1. Ta2WNbP4 in P-6m2: PBEsol (remark: without LO-TO splitting) highest phonon wavenumber at q = 0 (without LO–TO splitting) 434 cm-1
2. trigonal CdHgBe2Te4 in P3m1: PBEsol second-order elastic constant C13 30.66 GPa, second-order elastic constant C33 111.5 GPa, second-order elastic constant C44 15.63 GPa, Poisson's ratio (Voigt–Reuss–Hill average) 0.316, polycrystalline P-wave velocity 3.430 km/s, shear sound speed (polycrystalline) 1.780 km/s
3. hexagonal CoGe2Al6 in P-62m: WC electronic density of states near the Fermi level (within about 0.2 eV) 0.218 states/eV per atom
4. cubic Mn4Rh4BiSb3 in P-43m: WC net magnetic moment μ 1.09 Bohr magnetons per atom